[r2SCAN meta-GGA] Re at the Σ11 (332)[1-10] symmetric tilt grain boundary in bcc Mo, substituting for Mo 0.7 Å from the boundary plane, one solute atom per 0.93 nm² (remark: this method missed its lab check): E_seg relative to a substitutional site in bulk Mo (negative if bound) = -0.51 eV